compound & method & remark & result \\
\hline
PrMg(110)/tetragonal PbTiO3(100) interface & r²SCAN+rVV10 with HSE06 band edges & this method failed a lab check: a barrier's change between two metals on one substrate; 4f levels left out & n-SBH 0.218 eV; p-SBH 2.64 eV \\
β-Al0.75Ga1.25O3/β-Al1.5In0.5O3 interface on a (−201) β-Ga2O3 substrate & a dielectric-dependent hybrid with spin–orbit coupling & - & conduction-band offset (β-Al1.5In0.5O3 minus β-Al0.75Ga1.25O3) 0.417 eV; computed bandgap of β-Al0.75Ga1.25O3 5.73 eV; computed bandgap of β-Al1.5In0.5O3 6.11 eV \\
Nb(100)/ZnP2(001) interface & r²SCAN+rVV10 with HSE06 band edges & this method failed a lab check: a barrier's change between two metals on one substrate & n-SBH 0.902 eV; p-SBH 1.22 eV \\
AgCu2PS4(110) with a ScAlN2(100) [wurtzite (11-20)] overlayer & r²SCAN+rVV10 & - & interfacial work of separation 1.14 J/m^2; closest atomic contact across the interface 1.84 Å; interface dipole (ID) -1.59 eV \\